First-principles data

Formula; Space group; Theory; Remark; Theoretical band gap with spin-orbit coupling [eV]
WMo3Te2Se4S2; P3m1; DFT-HSE06; -; 0.00
YNbPt6; P4/mmm; DFT-r2SCAN; -; 0.00
Ba4InSn3; Pmm2; DFT-r2SCAN; -; 0.00
Li4TmY3Te8; R-3m; r²SCAN+rVV10; 4f levels left out; 0.98
Ag6TeSe2; C2/c; DFT-r2SCAN; -; 0.00
Fe3W4N8; C2/m; DFT-r2SCAN; -; 0.00
Bi2CuF11; P-1; DFT-r2SCAN; -; 0.00
Pt2NiSi; Fmmm; DFT-HSE06; -; 0.00
Ta2CrFe; Cmcm; DFT-r2SCAN; -; 0.00
MnPt15Zn4; P4/mmm; DFT-r2SCAN; -; 0.00
Hf4GaC2As; P-6m2; DFT-r2SCAN; -; 0.00
Hf6NiBi2; P-62m; DFT-r2SCAN; -; 0.00
Rh3Zn2Sn; P4/mmm; DFT-r2SCAN; -; 0.00
As16Te3; R-3m; DFT-HSE06; -; 0.00
CsCr5Te8; C2/m; r²SCAN+rVV10; -; 0.00
Eu6OsO12; R-3; DFT-r2SCAN; -; 0.00
ZrNiPtZn; F-43m; DFT-r2SCAN; -; 0.00
HfTi4Ru5; P4/mmm; DFT-r2SCAN; -; 0.00
SrY2Pt9; R-3m; DFT-r2SCAN; -; 0.00
Ni3AuN; Pmmm; DFT-r2SCAN; -; 0.00
TiRh4Pt4; Cm; DFT-r2SCAN; -; 0.00
La6RhIr2N; R3; DFT-r2SCAN; -; 0.00
La4RuSn2; C2/m; DFT-r2SCAN; -; 0.00
Nb3PTe3; P63/m; DFT-r2SCAN; -; 0.00
AuZr4S8; F-43m; DFT-r2SCAN; -; 0.00
VSbTe4; C2/m; r²SCAN+rVV10; -; 0.00
Ag5Zn4Sn; P4/mmm; DFT-r2SCAN; -; 0.00
SrRhIrB2; I-4m2; DFT-r2SCAN; -; 0.00
Ag2PbCuBr6; P1; r²SCAN+rVV10; -; 0.00
La2PtO4; I4/mmm; DFT-r2SCAN; -; 0.00
HfTi3C2Sb2; P3m1; DFT-r2SCAN; -; 0.00
cobalt monotelluride; R3m; DFT-r2SCAN; -; 0.00